When the reaction O-H* + Ru(EtCp)2 → O-Ru(EtCp)* + EtCpH (Ru(EtCp)2 = bis(ethylcyclopentadienyl)ruthenium) at a full inhibitor layer of butanethiol (bound by BuSH + OH* → C4H9S* + H2O; 3.0 per nm²), less one molecule per cell, on hydroxylated ZrO₂(1̄11) in the monoclinic phase, with 4.5 bridging OH/nm² (A = 1.33 nm² per cell) is calculated with HSE06-D3(BJ)//r2SCAN+rVV10 (remark: not checked against measurements; other bonds change too), the ΔE_rxn (separated reactants → adsorbed products) is 1.33 eV and the overall reaction energy, separated reactants to separated products is 1.16 eV. When the loss of one F atom from adsorbed POF₃ to the Mo(110) surface, leaving PF₂O* and F* is calculated with rev-vdW-DF2 (remark: not checked against measurements), the ΔE of reaction with adsorbates at infinite separation is -1.47 eV. We ran optB88-vdW//r2SCAN+rVV10 on the reaction [CH3O3S]* + HfCl4 → Cl* + [CH3O3S]HfCl3* at a full inhibitor layer of methanesulfonic acid (bound by MeSO3H → CH3SO3* + ½ H2; 5.7 per nm²) on clean Ru(0001) (A = 1.57 nm² per cell) (remark: not checked against measurements) and found that its ΔE_rxn (separated reactants → adsorbed products) is -1.15 eV. We ran RPBE//rev-vdW-DF2 on the loss of one H atom from adsorbed AlH₃Cl to the Ir(111) surface, leaving AlH₂Cl* and H* (remark: this method puts whole depositions too far uphill; a bond is so stretched that an adsorbate may be little more than its pieces) and found that its ΔE of reaction with adsorbates at infinite separation is 0.02 eV. When the reaction SiH2Cl* → SiHCl* + H* on Mo/Si-terminated tetragonal MoSi2(110) is calculated with optB88-vdW//rev-vdW-DF2 (remark: not checked against measurements), the ΔE of reaction with adsorbates at infinite separation is -0.06 eV. When the reaction toluidine → C7H8N* + H* (by N-H scission, opening one of the surface's Si-O bonds; toluidine = p-toluidine) on amorphous SiO₂ surface with an OH density of 4.1 nm⁻² (A = 1.45 nm² per cell) is calculated with rev-vdW-DF2//r2SCAN+rVV10 (remark: not checked against measurements; one patch of a glass that a learned potential made; the slab has a lower form), the ΔE_rxn (separated reactants → adsorbed products) is -0.28 eV. We ran r2SCAN+rVV10//rev-vdW-DF2 on the reaction (Cp)* + O* → cyclo[CCHCHCHCH]* + OH* on Rh(211) (remark: not checked against measurements; the slab's lower magnetic state isn't used) and found that its ΔE of reaction with adsorbates at infinite separation is -0.21 eV. We ran HSE06-D3(BJ)//r2SCAN+rVV10 on the reaction O-H* + MoCl5 → O-MoCl4* + HCl at a full inhibitor layer of butylphosphonic acid (bound by BuPO3H2 + OH* → PC4H10O3* + H2O; 3.3 per nm²), less one molecule per cell, on amorphous HfO2 with 6.7 OH per nm² (1.19 nm² cell) (remark: not checked against measurements; a product has no bond to the surface, and might desorb; one patch of a glass that a learned potential made; the separated products may be too high) and found that its overall reaction energy, separated reactants to separated products is -1.32 eV. We ran rev-vdW-DF2 on the reaction Ir(CH₃)(CO)₃* + H* → Ir(CO)₃* + CH₄* on the Al/Ir-terminated IrAl(110) surface (remark: this method puts whole depositions too far uphill) and found that its ΔE of reaction with adsorbates at infinite separation is -0.09 eV. When HCO(ads) → CO(ads) + H(ads) on Si-terminated NiSi₂(111) is calculated with r2SCAN+rVV10//rev-vdW-DF2 (remark: not checked against measurements), the ΔE of reaction with adsorbates at infinite separation is 0.45 eV. We ran rev-vdW-DF2 on CH₃N* dissociation to CH₂N* and H* on C54-phase TiSi₂(131) with mixed Si/Ti termination (indexed with a < b < c) (remark: not checked against measurements) and found that its ΔE of reaction with adsorbates at infinite separation is 0.34 eV. We ran rev-vdW-DF2//r2SCAN+rVV10 on the reaction C2H5* → H* + C2H4(g) (β-hydride elimination; the group's β H atom goes to the Ge atom that bore the alkyl) at the two atoms of one dimer (Ge-C2H5 and Ge-H) on Ge-monolayer-covered Si(001)-(2×1), H-terminated except at the reaction site (A = 2.36 nm² per surface cell) (remark: not checked against measurements) and found that its net reaction energy to the desorbed, separated products is 1.40 eV. When the reaction OH* + OctPO3H2 → C8H18O3P* + H2O (OctPO3H2 = octylphosphonic acid) on amorphous Al₂O₃ surface with an OH density of 7.2 nm⁻² (A = 2.22 nm² per cell) is calculated with ωB97M-V//r2SCAN+rVV10 (remark: not checked against measurements; one patch of a glass that a learned potential made; the path is probably at a poor site; the slab has a lower form), the ΔE_rxn (separated reactants → separated products, surface annealed) is -1.54 eV. We ran r2SCAN+rVV10//rev-vdW-DF2 on the loss of one H atom from adsorbed HN(CH₃)₂ to the W(110) surface, leaving N(CH₃)₂* and H* (remark: not checked against measurements) and found that its ΔE of reaction with adsorbates at infinite separation is -0.87 eV. We ran optB88-vdW//r2SCAN+rVV10 on the reaction Mo(MeCp)(CO)2(NO) → O* + C8H7MoNO2* (Mo(MeCp)(CO)2(NO) = dicarbonyl(methylcyclopentadienyl)(nitrosyl)molybdenum) on clean TiN (100) facet (A = 1.16 nm² per cell) (remark: not checked against measurements) and found that its adsorbed-product state energy with respect to the isolated reactants (with annealing of the surface) is -3.98 eV. We ran r2SCAN+rVV10//rev-vdW-DF2 on the surface step CH₃N(CH₃)CH₂C(CH₂)O* + O* → CH₃N(CH₂)CH₂C(CH₂)O* + OH* on the (111) face of copper (remark: not checked against measurements) and found that its ΔE of reaction with adsorbates at infinite separation is 0.07 eV.